First-principles data

compound	case	theory	Re-F distance (bond that the reaction breaks) [Å]	Re-F Mayer bond order (bond that the reaction breaks)	Al-H distance (bond that the reaction breaks) [Å]	Al-H Mayer bond order (bond that the reaction breaks)	Re-H distance (bond that the reaction forms) [Å]	Re-H Mayer bond order (bond that the reaction forms)
pre-reaction complex of the gas-phase ligand exchange ReF$_{6}$ + AlH$_{3}$ → ReHF$_{5}$ + AlH$_{2}$F	total electron spin 1/2	ωB97X-D3(BJ)	1.90	0.77	1.59	0.94	3.64	0.00